Computed values

formula	system	method	remark	conduction band minimum below the vacuum level [eV]
GaSbSe2Te	nanosheet, in-plane εxx = εyy = +1.5%	HSE06@PBE	doubtful	5.1
HfSeTe	nanosheet, in-plane εxx = εyy = +2.4%	PBE	-	4.7
SbP	sheet	HSE06@PBE	doubtful: the step to a band edge, which was taken from another method's bands, may not hold here	3.5
Ga3Se2S	sheet	r2SCAN	doubtful	3.5